DFT results

* CeRuPO in P4/nmm, (100) surface, 6.0 Å film: PBEsol WF 3.75 eV
* LaAuSb$_{2}$(100) in P4/nmm, 6.6 Å film: LDA WF 4.19 eV
* Zr$_{3}$CN$_{2}$(10$\bar{1}$0) in P$\bar{3}$m1, 11.3 Å film: LDA WF 3.88 eV
* ScTaGe$_{4}$(110) in F222, 8.8 Å film: r²SCAN WF 4.21 eV